Simulation summary

At the r2SCAN+rVV10 level, a Mg(0001) coating on KMgF3(110) shows a metal–substrate distance of 2.17 Å.

At the HSE06 + spin-orbit coupling level, the In0.125Al0.625Ga0.25N/GaN heterojunction on GaN(10−10) (remark: this method failed a lab check: barrier for holes) shows a band offset VBM(first layer) − VBM(second layer) of -0.242 eV.

At the r2SCAN+rVV10 level, cubic BaF2(111) grown on fcc Ni(111) (remark: this method missed its lab check) shows a clamped-ion relative permittivity of the film in the thickness direction of 2.30.

According to HSE, S incorporated on Ge or Si sites at the boundary between the Si0.5Ge0.5 layer and the underlying Si(111) (impurity sheet density 1.95×10¹⁴ cm⁻²) (remark: the alloy is an ordered stand-in) has a segregation energy from bulk Si of -0.08 eV, a bulk-to-interface segregation energy ΔE_seg (Si0.5Ge0.5 bulk reference) of -0.17 eV and a partitioning energy (bulk Si0.5Ge0.5 minus bulk Si) of 0.09 eV.

At the r2SCAN with hybrid band edges level, a-Lu0.8Si0.2O1.6 in contact with GaAs (remark: a learned potential made the glass; this method failed its lab check) shows a band offset CBM(insulator) − CBM(semiconductor) of 2.01 eV and a band offset VBM(semiconductor) − VBM(insulator) of 2.85 eV.

At the r2SCAN+rVV10 level, Sb(0001) on ThO2(111) (fluorite structure) shows a metal–substrate distance of 2.99 Å.

According to r²SCAN, a CuGa2/GaN(000-1) stack has an interfacial energy of 0.91 J/m^2.

At the r2SCAN+rVV10 with HSE06 band edges level, cubic GaSb(110) deposited on B1 KI(110) shows a band offset VBM(film) − VBM(substrate) of 2.32 eV and a band offset CBM(film) − CBM(substrate) of -1.78 eV.

At the r²SCAN level, CaSi on GaN(0001) shows an interfacial energy of 0.41 J/m^2.

According to r2SCAN+rVV10, a Ru(0001) coating on Si-ended RuSi(111) has an interface separation energy of 4.29 J/m^2, a work of adhesion (capped at twice the metal surface energy) of 4.29 J/m^2, a Young–Dupré contact angle of 71 deg and a metal–substrate distance of 1.76 Å.

According to r2SCAN+rVV10, hexagonal Ru(10-11) grown on orthorhombic TiGe2(010) has a work of separation per unit area of 3.99 J/m^2, a minimum atom–atom distance between film and substrate of 2.42 Å and a Φ(film) − Φ(substrate) of 0.40 eV.

According to r²SCAN, a V3Si/CdZnTe2(001) stack has an interfacial energy of 1.22 J/m^2.

At the HSE06 with r2SCAN's spin-orbit shift level, monolayer PtTe2 stacked on monolayer PtSeS (remark: unreliable, as it has next to no gap) shows a computed bandgap of the bottom layer of 2.111 eV and a computed bandgap of the top layer of 0.646 eV.

At the r2SCAN+rVV10 level, Pna21 MgGeN2(100) on Pbam Pb3O4(100) shows a work of separation per unit area of 1.31 J/m^2, a minimum atom–atom distance between film and substrate of 1.80 Å and an interface dipole of 0.62 eV.

At the r2SCAN+rVV10 with HSE06 band edges level, P4/mbm Mo3B2(100) on P42/mnm MnF2(101) (remark: this method failed a lab check: a barrier's change between two metals on one substrate) shows an electron barrier height of 2.11 eV and a hole barrier height of 2.71 eV.

According to r2SCAN+rVV10, cubic TmAu(110) grown on cubic CsBr(110) has a minimum atom–atom distance between film and substrate of 3.01 Å and an interface dipole of 2.03 eV.